Computed values

compound  system  functional  remark  projected vdW area of the molecules per unit surface area, overlaps counted once  largest opening diameter [angstrom]  average height of each molecule's highest atom above the surface [angstrom]
bare Ru(0001) surface  inhibitor layer of 1-hexyne (bound by BuCCH → C6H9* + ½ H2), 1.57 nm² surface unit cell, packing density 0.6 molecules/nm²  r2SCAN+rVV10  -  0.22  8.5  4.8
bare Cu(111) surface  inhibitor layer of octylphosphonic acid (bound by OctPO3H2 → PC8H18O3* + ½ H2), 1.48 nm² surface unit cell, packing density 0.7 molecules/nm²  r2SCAN+rVV10  -  0.41  8.1  4.5
methylated a-SiO2 representing SiOCH, with surface densities of 2.8 nm⁻² for Si-CH3 and 1.4 nm⁻² for OH  full inhibitor layer of isopropanol (bound by iPrOH + OH* → C3H7O* + H2O), 1.45 nm² surface unit cell, packing density 0.7 molecules/nm²  r2SCAN+rVV10  another form might fill its gaps; one patch of a glass that a learned potential made; the slab may have a lower form; this layer may not form  0.17  10.9  2.1